r²SCAN+rVV10 run on amorphous Ge39Te33Se28 (remark: a learned potential made the glass) finished: density = 5.03 g/cm³
hybrid DFT (HSE06) run on glassy ZnSnO₃, B interstitial (Bᵢ) (remark: this method failed its lab check; a learned potential made the glass; only 2 of 6 sites gave a value) finished: standard deviation over sites of the transition level above valence band (+3/+2) = 0.36 eV, standard deviation over sites of the transition level above valence band (+2/+1) = 0.21 eV
a learned potential run on glassy gallium-germanium-selenium (12 at.% Ga, 11 at.% Ge and 77 at.% Se) finished: density = 4.204 g/cm³, number density = 32.810 atoms/nm³, mean coordination = 2.522
r²SCAN+rVV10 run on glassy Nb-doped TiO₂ (12 cation % Nb) (remark: a learned potential made the glass) finished: harmonic heat capacity (500 K) = 0.776 J/(g K), harmonic heat capacity (600 K) = 0.806 J/(g K)
hybrid DFT (HSE06) run on glassy TeO₂, substitutional S impurity at the O site (SO), ⟨…⟩ over sites (remark: this method failed its lab check; a learned potential made the glass) finished: transition level above valence band (+2/+1) = 2.04 eV, transition level below conduction band (+2/+1) = 1.88 eV, transition level above valence band (+1/0) = 0.87 eV, transition level below conduction band (+1/0) = 3.06 eV, transition level above valence band (0/-1) = 3.33 eV, transition level below conduction band (0/-1) = 0.59 eV
r²SCAN+rVV10 run on glassy germanium-arsenic-selenium (16 at.% Ge, 31 at.% As and 53 at.% Se) (remark: a learned potential made the glass) finished: electronic dielectric constant = 7.86, static dielectric constant = 11.1
hybrid DFT (HSE06) run on glassy GeO₂, substitutional Cl impurity at the O site (ClO), ⟨…⟩ over sites (remark: this method failed its lab check; a learned potential made the glass; the carrier often lies away from the defect) finished: transition level above valence band (+1/0) = 4.01 eV, transition level below conduction band (+1/0) = 1.21 eV, transition level above valence band (0/-1) = 3.74 eV, transition level below conduction band (0/-1) = 1.49 eV, transition level above valence band (+1/-1) = 3.88 eV, transition level below conduction band (+1/-1) = 1.35 eV
r²SCAN+rVV10 run on glassy Al-doped HfO₂ (23 cation % Al) (remark: a learned potential made the glass) finished: density = 8.33 g/cm³
DFT (r2SCAN) run on melt-quenched amorphous tungsten-lanthanum (76 at.% W and 24 at.% La) (remark: a learned potential made the glass; the alloy has partly unmixed; this method failed its lab check) finished: total thermal conductivity at 300 K = 5.22 W/(m K), electronic thermal conductivity at 300 K = 4.83 W/(m K), vibrational thermal conductivity at 300 K = 0.39 W/(m K)
r²SCAN+rVV10 run on glassy ITZO (Sn:Zn:In = 67:17:16) (remark: a learned potential made the glass) finished: density = 6.528 g/cm³, Young's modulus = 122.639 GPa, mean coordination of the cations = 5.650, mean bond length = 2.076 Å, formation energy = -1.734 eV/atom
hybrid DFT (HSE06) run on glassy SiN₁.₃₃₃, substitutional Ce impurity at the Si site (CeSi) (remark: this method failed its lab check in oxides; a learned potential made the glass; the carrier often lies away from the defect) finished: standard deviation over sites of the transition level above valence band (+1/0) = 0.35 eV
DFT (r2SCAN) run on amorphous Y2O3, Lu on Y's site, mean over sites (remark: the same calculation in HSE06 failed its lab check; a learned potential made the glass) finished: transition level above valence band (+1/0) = 0.15 eV, transition level above valence band (0/-1) = 3.94 eV